First-principles data

Ag3S2 (Fdd2); DFT-r2SCAN; spectral position of the reflectivity minimum: 500 nm; reflectance at the local minimum of the reflection spectrum: 17 %
IrPdZnAl (P4mm); DFT-r2SCAN; Al 3p orbital occupancy per atom: 2.3; occupied Al 3p band centre relative to EF: -4.85 eV
Pb4Cu(SO4)2(OH)6 (P-1); r²SCAN shifted to the HSE06 gap; direct-transition absorption onset at α = 1 × 10⁴ cm⁻¹: 5.36 eV; calculated energy difference ΔE (absorption onset minus band gap): 1.01 eV; direct-transition absorption onset at α = 10 × 10⁴ cm⁻¹: 6.15 eV; coefficient of direct absorption for 589 nm light: 0.00 per μm; η_max of an ideal 0.5 μm thick solar cell (direct transitions only): 0.0 %
Rb3Pu3SnSe8 (R-3m); r²SCAN+rVV10; Rb 4p orbital occupancy per atom: 6.0; occupied Rb 4p band centre relative to EF: -11.42 eV; Pu 6d orbital occupancy per atom: 2.0; Pu 5f orbital occupancy per atom: 5.1; occupied Pu 5f band centre relative to EF: -1.11 eV; Sn 5s orbital occupancy per atom: 1.4
C3H4F3NO (P21/c); r²SCAN+rVV10; electron effective mass me* at 5° from c: 3.2 m₀; electron eff. mass (5° off the (100) normal): 4.9 m₀
SrY4Si3O13 (P63); DFT-HSE06; calculated band-gap energy: 6.50 eV
W2O2(PO4)(P2O7) (P-1); r²SCAN+U; calculated direct band gap: 1.25 eV; calculated band gap with SOC: 1.18 eV
NaCo2AlF8 (P2/m); DFT-HSE06; calculated band-gap energy: 5.21 eV
HfNbRh6 (P-6m2); DFT-r2SCAN; partial DOS of Hf 5d states at EF per eV and Hf atom: 0.85; partial DOS of Nb 4d states at EF per eV and Nb atom: 1.13; partial DOS of Rh 4d states at EF per eV and Rh atom: 0.65
TlSr2TaO6 (P21/c); DFT-r2SCAN; electric field gradient Vzz at Ta: 2.44 ×10²¹ V/m²; EFG asymmetry parameter η at the Ta site: 0.70; Ta quadrupolar coupling constant CQ (absolute value): 187 MHz; highest zero-field quadrupole resonance frequency of the Ta nuclei: 38.0 MHz
Ag2GaAl2 (P-3m1); DFT-r2SCAN; heat of formation: 0.04 eV/atom
WTeO6 (R-3); DFT-r2SCAN; bulk modulus divided by modulus of rigidity: 0.74; longitudinal wave velocity: 5.70 km s⁻¹; transverse acoustic velocity: 3.97 km s⁻¹; vm: 4.31 km s⁻¹; Debye characteristic temperature: 558 K; κL,min: 1.4 W/(m·K)